- intact Ga–O bond close to the Al2O3/GaN(0001) interface, 0.1 Å into the amorphous Al2O3 from interface 1, the Ga face, (0001), of GaN against Al2O3, total charge 0, reaction: among the atoms of Ga-O + HF, a step that breaks Ga-O, Al-F, O-H and Al-F and forms Ga-F, O-H, O-Al and O-Al: r2SCAN (remark: one path at one site in one model; a more direct path may be much lower; not checked against measurements) energy of the transition state relative to the neutral site alone and HF in the gas 0.94 eV
- oxygen monovacancy in the near-interface region of nitrogen-incorporated SiO2 on the 4H-SiC polar faces, 5.6 Å into the amorphous SiO2 from interface 1, the Si face, (0001), of 4H-SiC against nitrided SiO2, total charge 0, reaction: Si-Si + HF → Si-F + H-Si: HSE06 (remark: one path at one site in one model; an end point may not be fully relaxed; may include a change elsewhere in the stack; more than one step, with one saddle converged; not checked against measurements) energy of the transition state relative to the neutral site alone and HF in the gas 1.38 eV